Bi3Se4 (R-3m), 2D form, 1-layer by r2SCAN+D4 -> cleaving energy 0.23 J/m^2
ZrSnS4 (P2/m), 2D form, 2L by PET-OMat-S+D3(BJ) (machine-learned potential) -> cleaving energy 0.38 J/m^2
HfSSe (P3m1), 2D form, 5L by PET-MAD-S 1.6+D3(BJ) (machine-learned potential) -> cleaving energy 0.35 J/m^2
ordered Hf0.5Zr0.5Se2 (C2/m), 2D form, 3L by PET-OMAD-S+D3(BJ) (machine-learned potential) -> cleaving energy 0.79 J/m^2